antiperovskite Fe3RhN (-0.5% biaxial strain parallel to (001)) was studied in PBEsol, where its density of states within about 0.2 eV of the Fermi level equals 1.115 states/eV per atom, its spin polarisation near the Fermi level equals -14.00 %, its largest spin moment on one atom equals 2.374 μB, its energy relative to the unstrained cell equals 0.774 meV/atom and its mean in-plane stress, positive in tension equals -2.112 GPa.
Mo1 Ta1 W2 (#47) (in the TaNbW2 lattice) was studied in rSCAN, where its density of states within about 0.2 eV of the Fermi level equals 0.390 states/eV per atom and its mean Fermi velocity equals 7.434 10⁵ m/s.
Within PBE, Cu6InSn (P4/mmm) (+0.5% biaxial strain in the (001) plane) is found to have a density of states within about 0.2 eV of the Fermi level of 0.305 states/eV per atom and a mean in-plane stress, positive in tension of 0.799 GPa.
Within PBEsol, TiNiSi2 (P4/mmm) (+3% biaxial strain in the (001) plane) is found to have a density of states within about 0.2 eV of the Fermi level of 0.464 states/eV per atom, an energy relative to the unstrained cell of 16.95 meV/atom and a mean in-plane stress, positive in tension of 7.420 GPa.
Within r2SCAN, O6 Pb2 Ta1 Ti1 (#123) is found to have a density of states within about 0.2 eV of the Fermi level of 0.272 states/eV per atom.
Cl1 F6 K2 Pb1 (#225) (at 1 GPa) was studied in r2SCAN, where its density of states within about 0.2 eV of the Fermi level equals 0.810 states/eV per atom.
Within AM05, Hf4 Ta3 (#44) (at 12 GPa) is found to have a density of states within about 0.2 eV of the Fermi level of 1.169 states/eV per atom.
Within LDA, HfPtSe4 (C2/m) (-1.6% biaxial strain in the (100) plane) is found to have a density of states within about 0.2 eV of the Fermi level of 0.207 states/eV per atom, an energy relative to the unstrained cell of 4.055 meV/atom and a mean in-plane stress, positive in tension of -1.792 GPa.
Within WC, ordered CoGe0.5Si0.5 (#123) is found to have a density of states within about 0.2 eV of the Fermi level of 0.572 states/eV per atom, a mean Fermi velocity of 3.705 10⁵ m/s, a spin polarisation near the Fermi level of -5.07 % and a largest spin moment on one atom of 0.411 μB.
palladium (#225) was studied in PBE, where its density of states within about 0.2 eV of the Fermi level equals 2.268 states/eV per atom and its mean Fermi velocity equals 2.761 10⁵ m/s.
Within LDA, Au1 Pb4 Rh1 (#97) is found to have a density of states within about 0.2 eV of the Fermi level of 0.517 states/eV per atom.
SnGe (F-43m) was studied in RPBE+SOC (remark: doubtful), where its density of states within about 0.2 eV of the Fermi level equals 0.032 states/eV per atom.
Ag1 As1 Se2 (#166) (at 1 GPa) was studied in r²SCAN+D3(BJ), where its density of states within about 0.2 eV of the Fermi level equals 0.067 states/eV per atom.
C1 Si1 Ta2 (#166) was studied in PBEsol, where its density of states within about 0.2 eV of the Fermi level equals 0.660 states/eV per atom and its mean Fermi velocity equals 5.114 10⁵ m/s.
TaWN2 (Pmm2) (+3% biaxial strain in the (100) plane, other dimensions held) was studied in LDA, where its density of states within about 0.2 eV of the Fermi level equals 0.435 states/eV per atom and its mean Fermi velocity equals 4.594 10⁵ m/s.
Within optB88-vdW, CrTiCN (R3m) (-1% biaxial strain in the (0001) plane) is found to have a density of states within about 0.2 eV of the Fermi level of 0.721 states/eV per atom, a mean Fermi velocity of 2.336 10⁵ m/s and a spin polarisation near the Fermi level of 42.76 %.
Within r2SCAN, Co2 Th1 (#191) (remark: doubtful: the average over energy may be far from the value at the Fermi level itself, and can even change the other way) is found to have a density of states within about 0.2 eV of the Fermi level of 1.242 states/eV per atom.
C1 Si7 (#215) (under +5.4% shear between [110] and [001]) was studied in GFN1-xTB (tight binding), where its density of states within about 0.2 eV of the Fermi level equals 0.164 states/eV per atom, its energy relative to the unstrained cell equals 11.45 meV/atom and its shear stress equals 3.513 GPa.
Within PW91, Al2 Ga1 Ge1 Mn2 (#99) is found to have a density of states within about 0.2 eV of the Fermi level of 0.308 states/eV per atom, a spin polarisation near the Fermi level of -11.44 % and a largest spin moment on one atom of 2.273 μB.
Within SCAN, Bi1 Co4 In1 (#187) (at 12 GPa) (remark: doubtful: the cells may be in different spin or electronic states, so their differences needn't come from the stated change) is found to have a density of states within about 0.2 eV of the Fermi level of 0.721 states/eV per atom, a spin polarisation near the Fermi level of -41.17 % and a largest spin moment on one atom of 1.526 μB.
Within revTPSS, Al1 La2 O6 Ru1 (#87) is found to have a density of states within about 0.2 eV of the Fermi level of 0.408 states/eV per atom, a spin polarisation near the Fermi level of -93.28 % and a largest spin moment on one atom of 0.726 μB.
Au3Sn (P-6m2) was studied in PBE, where its density of states within about 0.2 eV of the Fermi level equals 0.314 states/eV per atom and its mean Fermi velocity equals 11.41 10⁵ m/s.
Within WC, Au2Bi (P63/mmc) (at 1.5 GPa) is found to have a density of states within about 0.2 eV of the Fermi level of 0.364 states/eV per atom.
Co1 Mo1 O6 Sr2 (#225) was studied in LDA+U, where its density of states within about 0.2 eV of the Fermi level equals 0.395 states/eV per atom, its spin polarisation near the Fermi level equals -100 % and its largest spin moment on one atom equals 2.709 μB.
Co1 Ni1 Ru1 Si6 (#156) (under +2.25% shear between [0001] and [1-100]) was studied in PBEsol, where its density of states within about 0.2 eV of the Fermi level equals 0.363 states/eV per atom, its energy relative to the unstrained cell equals 1.210 meV/atom and its shear stress equals 1.365 GPa.
AuAg2Sb (P-6m2) was studied in PBEsol, where its density of states within about 0.2 eV of the Fermi level equals 0.340 states/eV per atom, its Drude plasma energy (mean over directions) equals 8.040 eV, its Drude plasma energy (in the basal plane) equals 8.686 eV, its Drude plasma energy (along c) equals 6.561 eV, its resistivity times mean free path, ρλ (mean over directions) equals 9.619 10⁻¹⁶ Ω m² and its resistivity times mean free path, ρλ (in the basal plane) equals 8.259 10⁻¹⁶ Ω m².
Co2 Ni1 Pt1 Si4 (#6) was studied in PBE, where its density of states within about 0.2 eV of the Fermi level equals 0.289 states/eV per atom.
Within PBE, Fe3Co2Pt (P2/m) (+1.5% biaxial strain in the (001) plane) is found to have a density of states within about 0.2 eV of the Fermi level of 0.747 states/eV per atom, a spin polarisation near the Fermi level of -55.65 %, a largest spin moment on one atom of 2.773 μB, an energy relative to the unstrained cell of 5.365 meV/atom and a mean in-plane stress, positive in tension of 4.763 GPa.
Re1 S2 Te2 W1 (#187) was studied in PBE, where its density of states within about 0.2 eV of the Fermi level equals 0.306 states/eV per atom.
Within rev-vdW-DF2, Mo3 N4 Nb1 (#221) (remark: doubtful) is found to have a density of states within about 0.2 eV of the Fermi level of 0.588 states/eV per atom.
Within LDA, Cd4ZnS3Te2 (I4mm) (remark: doubtful) is found to have a density of states within about 0.2 eV of the Fermi level of 0.185 states/eV per atom.
Within optB88-vdW, Se2 Ta1 Te2 W1 (#156) is found to have a density of states within about 0.2 eV of the Fermi level of 0.524 states/eV per atom.